Calculated properties

amorphous InGaZnO4 of low density (5.24 g/cm³), O atom (bonded to 1 In, 2 Ga and 1 Zn; 2.87 Å from the defect) at an O vacancy holding one H (charge +1; as H on metal; the missing O was bonded to 1 In and 2 Zn; nearest metals Zn at 1.8 Å, In at 2.2 Å, Zn at 2.9 Å, Ga at 3.1 Å and Ga at 3.2 Å) | LAK on r2SCAN geometries (remark: such values missed their lab check; a learned potential made the glass) | oxygen-17 quadrupolar coupling C_Q -2.56 MHz